First-principles data

## KLiCrO4 [I-4]
PET-MAD-S 1.6 (machine-learned potential) results
remark: without LO-TO splitting
maximum zone-center phonon frequency (no LO-TO splitting): 915 cm^-1

## TiCuGa2 [Cmcm]
DFT-PBEsol results
remark: without LO-TO splitting
maximum zone-center phonon frequency (no LO-TO splitting): 266 cm^-1